Relaxed structures from a DFT study of one impact of a neutral 25 eV Ar atom on initially bare W(110), after adding 7.1 Cl per nm²; incident along the normal, on a line that passes 1.48 Å from Cl 1.9 Å above the top and 0.57 Å from W at the top

They can include metastable forms, forms that only their symmetry keeps from distorting, and reference structures, such as a clean host or a free molecule. Many lattices were held, and may come from another functional. Learned potentials proposed many of the starting structures, and made any amorphous part.

A slab (18 Cl and 180 W atoms), relaxed in r2SCAN with the first 36 atoms held:
198
Lattice="-5.719 12.1319 0 -15.2508 -12.1319 0 0 0 24.9" pbc="T T F"
W -13.344 -8.762 2
W -15.727 -7.414 2
W -10.485 -7.414 2
W -12.868 -6.066 2
W -7.625 -6.066 2
W -15.251 -4.718 2
W -10.008 -4.718 2
W -17.634 -3.37 2
W -12.391 -3.37 2
W -7.149 -3.37 2
W -14.774 -2.022 2
W -9.532 -2.022 2
W -4.289 -2.022 2
W -17.157 -0.674 2
W -11.915 -0.674 2
W -6.672 -0.674 2
W -1.43 -0.674 2
W -19.54 0.674 2
W -14.298 0.674 2
W -9.055 0.674 2
W -3.813 0.674 2
W -16.681 2.022 2
W -11.438 2.022 2
W -6.196 2.022 2
W -0.953 2.022 2
W -13.821 3.37 2
W -8.579 3.37 2
W -3.336 3.37 2
W -10.961 4.718 2
W -5.719 4.718 2
W -8.102 6.066 2
W -2.86 6.066 2
W -10.485 7.414 2
W -5.243 7.414 2
W -7.625 8.762 2
W -4.766 10.11 2
W -14.776 -9.43 4.149
W -9.056 -6.742 4.149
W -16.682 -5.386 4.149
W -10.962 -2.698 4.149
W -18.589 -1.342 4.149
W -8.104 -1.343 4.15
W -12.868 1.346 4.149
W -2.384 1.346 4.149
W -10.01 2.702 4.15
W -4.29 5.39 4.149
W -11.917 6.745 4.15
W -6.196 9.434 4.149
W -11.917 -8.084 4.151
W -14.298 -6.737 4.171
W -11.44 -5.393 4.168
W -13.824 -4.04 4.151
W -8.578 -4.044 4.168
W -16.205 -2.693 4.171
W -5.72 -2.693 4.171
W -13.346 -1.349 4.168
W -2.861 -1.349 4.168
W -15.73 0.004 4.151
W -10.484 0 4.168
W -5.245 0.004 4.151
W 0.001 0 4.168
W -18.111 1.351 4.171
W -7.627 1.351 4.171
W -15.253 2.695 4.168
W -4.768 2.695 4.168
W -12.39 4.044 4.168
W -7.152 4.048 4.151
W -1.905 4.044 4.168
W -9.533 5.395 4.171
W -6.674 6.739 4.168
W -9.058 8.092 4.151
W -3.812 8.088 4.168
W -16.203 -10.107 6.418
W -13.342 -8.763 6.424
W -15.728 -7.412 6.388
W -10.487 -7.412 6.417
W -18.109 -6.063 6.418
W -12.869 -6.066 6.392
W -7.624 -6.063 6.418
W -15.248 -4.719 6.424
W -10.014 -4.71 6.383
W -17.635 -3.368 6.388
W -12.394 -3.368 6.417
W -7.15 -3.368 6.389
W -20.015 -2.02 6.418
W -14.775 -2.022 6.393
W -9.53 -2.02 6.418
W -4.291 -2.021 6.393
W -17.155 -0.675 6.425
W -11.92 -0.666 6.383
W -6.67 -0.675 6.425
W -1.435 -0.666 6.383
W -19.541 0.676 6.388
W -14.3 0.676 6.417
W -9.057 0.676 6.389
W -3.816 0.676 6.417
W -16.682 2.022 6.393
W -11.437 2.025 6.418
W -6.197 2.022 6.393
W -13.826 3.378 6.383
W -8.576 3.369 6.425
W -3.341 3.378 6.383
W -10.963 4.72 6.389
W -5.722 4.72 6.417
W -8.104 6.066 6.392
W -10.483 7.413 6.425
W -5.248 7.422 6.383
W -7.628 8.764 6.417
W -14.77 -9.438 8.642
W -17.154 -8.09 8.644
W -11.911 -8.09 8.647
W -9.05 -6.748 8.607
W -16.676 -5.394 8.642
W -11.443 -5.397 8.649
W -19.06 -4.046 8.644
W -13.817 -4.047 8.647
W -8.575 -4.046 8.644
W -10.956 -2.704 8.607
W -18.583 -1.35 8.642
W -13.349 -1.352 8.648
W -8.098 -1.35 8.643
W -2.864 -1.352 8.649
W -20.967 -0.002 8.644
W -15.724 -0.003 8.648
W -10.482 -0.002 8.644
W -5.239 -0.002 8.649
W -12.863 1.341 8.607
W -2.378 1.341 8.607
W -15.255 2.692 8.648
W -10.005 2.694 8.643
W -4.771 2.692 8.649
W -12.388 4.042 8.645
W -7.145 4.042 8.648
W -4.284 5.384 8.607
W -11.911 6.738 8.643
W -6.677 6.735 8.649
W -9.052 8.085 8.648
W -6.191 9.428 8.607
W -14.295 -6.75 8.661
W -16.201 -2.706 8.661
W -5.716 -2.706 8.662
W -18.108 1.339 8.66
W -7.623 1.339 8.661
W -9.529 5.382 8.662
W -9.997 -4.749 10.741
W -11.903 -0.705 10.741
W -1.419 -0.705 10.741
W -13.81 3.339 10.742
W -3.325 3.339 10.742
W -5.231 7.383 10.741
W -15.723 -7.396 10.769
W -12.881 -6.059 10.778
W -17.63 -3.351 10.767
W -7.145 -3.351 10.769
W -14.787 -2.015 10.778
W -4.302 -2.015 10.779
W -19.536 0.692 10.767
W -9.051 0.692 10.768
W -16.694 2.03 10.777
W -6.209 2.029 10.778
W -10.957 4.736 10.769
W -8.115 6.073 10.779
W -13.308 -8.863 10.882
W -10.453 -7.399 10.864
W -7.65 -6.084 10.865
W -15.213 -4.819 10.882
W -12.359 -3.355 10.863
W -9.557 -2.041 10.865
W -17.12 -0.775 10.881
W -6.635 -0.775 10.883
W -14.266 0.689 10.863
W -3.781 0.69 10.864
W -11.463 2.004 10.865
W -0.978 2.003 10.864
W -8.542 3.269 10.883
W -5.687 4.733 10.864
W -2.884 6.047 10.864
W -10.448 7.313 10.883
W -7.593 8.778 10.864
W -4.791 10.091 10.865
Cl -15.215 -8.724 12.778
Cl -12.175 -7.312 12.77
Cl -17.128 -4.678 12.778
Cl -6.642 -4.678 12.779
Cl -10.539 -3.566 12.825
Cl -14.082 -3.274 12.767
Cl -19.038 -0.633 12.781
Cl -8.553 -0.633 12.782
Cl -12.444 0.479 12.825
Cl -1.959 0.479 12.825
Cl -15.991 0.773 12.767
Cl -5.506 0.773 12.769
Cl -10.449 3.408 12.779
Cl -14.349 4.522 12.826
Cl -3.864 4.523 12.826
Cl -7.409 4.819 12.771
Cl -5.773 8.566 12.825
Cl -9.316 8.857 12.769

A slab after an impact (18 Cl and 180 W atoms), relaxed in r2SCAN with the first 36 atoms held:
198
Lattice="-5.719 12.1319 0 -15.2508 -12.1319 0 0 0 24.9" pbc="T T F"
W -13.344 -8.762 2
W -15.727 -7.414 2
W -10.485 -7.414 2
W -12.868 -6.066 2
W -7.625 -6.066 2
W -15.251 -4.718 2
W -10.008 -4.718 2
W -17.634 -3.37 2
W -12.391 -3.37 2
W -7.149 -3.37 2
W -14.774 -2.022 2
W -9.532 -2.022 2
W -4.289 -2.022 2
W -17.157 -0.674 2
W -11.915 -0.674 2
W -6.672 -0.674 2
W -1.43 -0.674 2
W -19.54 0.674 2
W -14.298 0.674 2
W -9.055 0.674 2
W -3.813 0.674 2
W -16.681 2.022 2
W -11.438 2.022 2
W -6.196 2.022 2
W -0.953 2.022 2
W -13.821 3.37 2
W -8.579 3.37 2
W -3.336 3.37 2
W -10.961 4.718 2
W -5.719 4.718 2
W -8.102 6.066 2
W -2.86 6.066 2
W -10.485 7.414 2
W -5.243 7.414 2
W -7.625 8.762 2
W -4.766 10.11 2
W -2.382 1.35 4.149
W -7.15 4.045 4.149
W -14.775 -9.432 4.151
W -17.155 -8.087 4.16
W -11.913 -8.084 4.155
W -14.295 -6.739 4.165
W -9.052 -6.74 4.154
W -16.684 -5.386 4.158
W -11.436 -5.394 4.165
W -13.823 -4.04 4.155
W -8.578 -4.045 4.166
W -16.2 -2.696 4.171
W -10.964 -2.696 4.156
W -5.717 -2.698 4.165
W -2.854 -1.353 4.161
W -18.582 -1.347 4.158
W -13.342 -1.348 4.165
W -8.101 -1.346 4.152
W -15.727 0.002 4.156
W -10.485 -0.004 4.163
W -5.239 0.002 4.154
W -18.111 1.347 4.163
W -12.868 1.347 4.155
W -7.624 1.343 4.158
W -15.253 2.694 4.165
W -10.011 2.699 4.153
W -4.763 2.693 4.163
W -12.392 4.045 4.162
W -9.531 5.394 4.164
W -4.293 5.395 4.151
W -11.913 6.743 4.157
W -6.672 6.738 4.168
W -9.055 8.088 4.156
W -3.811 8.086 4.171
W -6.192 9.434 4.156
W -5.715 12.128 4.163
W -13.341 -8.763 6.41
W -15.73 -7.409 6.388
W -10.484 -7.411 6.412
W -18.106 -6.065 6.416
W -12.87 -6.061 6.392
W -15.248 -4.723 6.413
W -10.009 -4.717 6.392
W -17.636 -3.367 6.399
W -12.389 -3.375 6.416
W -7.141 -3.374 6.394
W -14.773 -2.017 6.406
W -9.525 -2.027 6.407
W -4.283 -2.028 6.399
W -17.156 -0.678 6.416
W -11.918 -0.674 6.405
W -6.66 -0.682 6.407
W -1.43 -0.67 6.382
W -19.539 0.668 6.382
W -14.296 0.664 6.418
W -9.061 0.671 6.39
W -3.809 0.669 6.401
W -16.675 2.019 6.395
W -11.437 2.011 6.401
W -6.203 2.025 6.389
W -0.956 2.023 6.405
W -13.817 3.368 6.394
W -8.579 3.365 6.396
W -3.342 3.378 6.385
W -10.96 4.723 6.402
W -5.717 4.724 6.41
W -13.34 6.063 6.406
W -8.105 6.067 6.398
W -10.482 7.409 6.42
W -5.244 7.416 6.4
W -7.627 8.758 6.417
W -4.764 10.107 6.423
W -14.784 -9.438 8.598
W -11.918 -8.087 8.62
W -9.038 -6.742 8.628
W -16.701 -5.382 8.627
W -8.565 -4.064 8.632
W -13.828 -4.043 8.632
W -16.203 -2.697 8.624
W -10.947 -2.691 8.633
W -5.692 -2.73 8.646
W -8.072 -1.35 8.616
W -2.855 -1.344 8.635
W -5.241 0.004 8.626
W -0.002 0.002 8.627
W -18.114 1.337 8.634
W -7.622 1.334 8.63
W -2.39 1.35 8.616
W -15.247 2.684 8.632
W -10.006 2.688 8.624
W -4.76 2.67 8.612
W -12.404 4.026 8.609
W -7.156 4.042 8.615
W -9.549 5.401 8.649
W -4.293 5.389 8.634
W -6.186 9.421 8.621
W -17.158 -8.078 8.653
W -14.294 -6.749 8.658
W -11.441 -5.407 8.675
W -18.568 -1.358 8.651
W -13.33 -1.354 8.685
W -15.707 -0.003 8.671
W -10.47 -0.023 8.655
W -12.84 1.319 8.653
W -11.894 6.733 8.679
W -6.671 6.751 8.666
W -9.038 8.067 8.683
W -3.809 8.073 8.677
W -4.305 -1.982 10.746
W -1.421 -0.678 10.724
W -19.557 0.695 10.743
W -16.717 2.079 10.736
W -13.767 3.342 10.739
W -5.715 4.624 10.734
W -16.205 -10.096 10.849
W -13.372 -8.857 10.834
W -10.391 -7.482 10.849
W -15.742 -7.364 10.757
W -12.86 -6.076 10.829
W -15.193 -4.706 10.78
W -9.975 -4.709 10.77
W -17.573 -3.392 10.823
W -7.147 -3.346 10.766
W -9.495 -2.13 10.805
W -14.789 -2.02 10.801
W -6.623 -0.75 10.823
W -9.095 0.712 10.805
W -11.416 1.96 10.8
W -6.212 2.056 10.784
W -8.568 3.269 10.757
W -3.338 3.387 10.803
W -10.953 4.662 10.798
W -13.292 5.972 10.839
W -5.267 7.367 10.845
W -4.824 10.093 10.838
W -12.331 -3.46 10.874
W -17.151 -0.756 10.882
W -11.961 -0.671 10.924
W -14.283 0.7 10.906
W -3.808 0.717 10.878
W -8.095 6.002 10.857
W -7.628 8.812 10.866
W -18.096 -6.057 10.969
W -10.407 7.358 11.052
Cl -12.165 -7.606 12.714
Cl -11.087 -2.193 12.744
Cl -18.993 -0.645 12.742
Cl -8.324 -0.591 12.741
Cl -15.223 -8.705 12.773
Cl -9.401 -6.006 12.782
Cl -13.644 -4.641 12.798
Cl -6.559 -4.498 12.818
Cl -13.783 -0.851 12.82
Cl -1.972 0.53 12.788
Cl -16.172 0.96 12.782
Cl -5.425 0.961 12.83
Cl -9.79 5.629 12.815
Cl -6.401 5.774 12.766
Cl -5.796 8.832 12.795
Cl -9.304 9.017 12.805
Cl -17.741 -4.475 12.999
Cl -3.146 4.46 12.976
